First-principles data

PBE+D3(BJ) run on silica (#9), under 4 GPa pressure (remark: doubtful) finished: hole mass (harmonic mean over directions) = 2.936 m_e
GGA-PBEsol run on GaAl3O6 (R3) finished: volume = 9 Å³ per atom